DFT results

At the transition-state theory on optB88-vdW//r2SCAN+rVV10 level, the reaction Mo(NMe2)4 → C8H23MoN4* + H* (by C-H scission; Mo(NMe2)4 = tetrakis(dimethylamido)molybdenum) on clean (0001) surface of ruthenium (A = 1.01 nm², P = 10 Pa) (remark: r2SCAN+rVV10 missed its lab check on sticking probabilities; crowded by its periodic images) shows a Arrhenius activation energy of the reaction from the adsorbed state (250 °C) of 0.28 eV, a log10 of the rate constant of the reaction from the adsorbed state in s⁻¹ (250 °C) of 10.3, a log10 of the reverse rate constant in s⁻¹ (250 °C) of 4.7 and a log10 of the reaction probability per collision (250 °C) of 0.0. According to transition-state theory on HSE06-D3(BJ)//r2SCAN+rVV10, the reaction OH* + PhCOOH → C7H5O2* + H2O (PhCOOH = benzoic acid) on amorphous SiO2 with 4.1 OH per nm² (1.45 nm² cell, gas at 10 Pa) (remark: r2SCAN+rVV10 missed its lab check on sticking probabilities; an unconfirmed saddle; one patch of a glass that a learned potential made; the slab has a lower form; with estimated vibrations) has a Arrhenius activation energy of the reaction from the adsorbed state (250 °C) of 1.27 eV, a log10 of the rate constant of the reaction from the adsorbed state in s⁻¹ (250 °C) of 2.3, a log10 of the reverse rate constant in s⁻¹ (250 °C) of 6.3 and a log10 of the reaction probability per collision (250 °C) of -3.1. At the transition-state theory on r2SCAN+rVV10 level, the reaction N-H* + Si2H6 → N-SiH3* + SiH4 on a-Si3N4 slab terminated by NH2 (4.3 nm⁻²) and NH (4.3 nm⁻²) (A = 1.16 nm², P = 10 Pa) (remark: this method missed its lab check on sticking probabilities; a lower path may exist; its edge-sharing tetrahedra may be unusually reactive; one patch of a glass that a learned potential made; the slab has a lower form; with estimated vibrations) shows a Arrhenius activation energy of the reaction from the adsorbed state (250 °C) of 1.35 eV, a log10 of the prefactor of the reaction from the adsorbed state in s⁻¹ (250 °C) of 12.7, a log10 of the rate constant of the reaction from the adsorbed state in s⁻¹ (250 °C) of -0.3, a log10 of the reverse rate constant in s⁻¹ (250 °C) of -5.1 and a log10 of the reaction probability per collision (250 °C) of -12.5. According to transition-state theory on optB88-vdW//r2SCAN+rVV10, the reaction Ru(tmm)(CO)3 → Ru(tmm)(CO)2* + CO (Ru(tmm)(CO)3 = tricarbonyl(trimethylenemethane)ruthenium) at a full inhibitor layer of aniline (bound by aniline + OH* → C6H6N* + H2O; 4.2 per nm²), less one molecule per cell, on amorphous HfO2 with 6.7 OH per nm² (1.19 nm² cell, gas at 10 Pa) (remark: not checked against measurements; from a constrained structure, not a true saddle; one patch of a glass that a learned potential made; with estimated vibrations) has a Arrhenius activation energy of the reaction from the adsorbed state (250 °C) of 2.36 eV, a log10 of the rate constant of the reaction from the adsorbed state in s⁻¹ (250 °C) of -9.5 and a log10 of the reaction probability per collision (250 °C) of -21.4. According to transition-state theory on optB88-vdW//r2SCAN+rVV10, the reaction HfCl4 → HfCl3* + Cl* on bare W(110) (1.13 nm² cell, gas at 10 Pa) (remark: r2SCAN+rVV10 missed its lab check on sticking probabilities) has a Arrhenius activation energy of the reaction from the adsorbed state (250 °C) of 0.26 eV, a log10 of the rate constant of the reaction from the adsorbed state in s⁻¹ (250 °C) of 9.7 and a log10 of the forward rate per site in s⁻¹, ignoring the reverse reaction (250 °C) of 4.1. According to transition-state theory on optB88-vdW//r2SCAN+rVV10, the reaction O-H* + Hf(NMe2)4 → O-Hf(NMe2)3* + HNMe2 (Hf(NMe2)4 = tetrakis(dimethylamido)hafnium) at a full inhibitor layer of (dimethylamino)trimethylsilane (bound by SiMe3(NMe2) + H* → SiC3H9* + C2H7N; 2.7 per nm²) on amorphous Al2O3 with 7.2 OH per nm² (1.11 nm² cell, gas at 10 Pa) (remark: not checked against measurements; one patch of a glass that a learned potential made; the slab has a lower form; with estimated vibrations) has a Arrhenius activation energy of the reaction from the adsorbed state (250 °C) of 1.90 eV, a log10 of the rate constant of the reaction from the adsorbed state in s⁻¹ (250 °C) of -8.4, a log10 of the reverse rate constant in s⁻¹ (250 °C) of 8.6 and a log10 of the reaction probability per collision (250 °C) of -18.4. At the transition-state theory on rev-vdW-DF2//r2SCAN+rVV10 level, the reaction GaMe3 → C3H8Ga* + H* (by C-H scission; GaMe3 = trimethylgallium) on clean (110) surface of molybdenum (A = 1.12 nm², P = 10 Pa) (remark: this method missed its lab check on sticking probabilities; a lower, reacted state exists; with estimated vibrations) shows a Arrhenius activation energy of the reaction from the adsorbed state (250 °C) of 0.44 eV, a log10 of the rate constant of the reaction from the adsorbed state in s⁻¹ (250 °C) of 9.8, a log10 of the reverse rate constant in s⁻¹ (250 °C) of 4.3 and a log10 of the reaction probability per collision (250 °C) of 0.0. At the transition-state theory on optB88-vdW//r2SCAN+rVV10 level, the reaction phenol → OPh* + H* (by O-H scission) on clean (111) surface of copper (A = 0.88 nm², P = 10 Pa) (remark: r2SCAN+rVV10 missed its lab check on sticking probabilities) shows a Arrhenius activation energy of the reaction from the adsorbed state (250 °C) of 0.80 eV, a log10 of the rate constant of the reaction from the adsorbed state in s⁻¹ (250 °C) of 4.3, a log10 of the reverse rate constant in s⁻¹ (250 °C) of 6.7 and a log10 of the reaction probability per collision (250 °C) of -5.7. According to transition-state theory on HSE06-D3(BJ)//r2SCAN+rVV10, the reaction O-H* + MoO2Cl2 → O-MoO2Cl* + HCl at a full inhibitor layer of butylphosphonic acid (bound by BuPO3H2 + OH* → PC4H10O3* + H2O; 4.5 per nm²), less one molecule per cell, on hydroxylated monoclinic ZrO2(-111) facet bearing 4.5 bridging OH groups per square nanometer (A = 1.33 nm², P = 10 Pa) (remark: not checked against measurements; from a constrained structure, not a true saddle; the reference layer relaxed to a lower form; with estimated vibrations) has a Arrhenius activation energy of the reaction from the adsorbed state (400 °C) of 1.25 eV, a log10 of the rate constant of the reaction from the adsorbed state in s⁻¹ (400 °C) of 3.9 and a log10 of the reaction probability per collision (400 °C) of -7.7.